Within HSE06-D3(BJ)//r²SCAN+rVV10 with a CCSD(T) cluster correction, the etch step (*O)SiF3 + CF3(g) → *O• + SiF3(CF3)(g) (CF3• breaking the last Si-O back bond, from the Si side; once the site has reacted with 1 HF) on amorphous SiO2 with 4.1×10¹⁴ F atoms/cm² (initial Si site coordination: 3 F at 1.56/1.56/1.57 Å + 1 O at 1.60 Å, A_cell = 1.45 nm²) (remark: not checked against measurements; one patch of a glass that a learned potential made; one site of one small amorphous model; the surface is metastable, as it has a lower form) is found to have a pre-reaction adsorption energy, negative for a bound state of -0.26 eV, an energy of the separated products relative to the separated reactants of 2.80 eV, a reaction energy with products still adsorbed, relative to the separated reactants of 2.50 eV and an E_des of the gaseous product of 0.30 eV.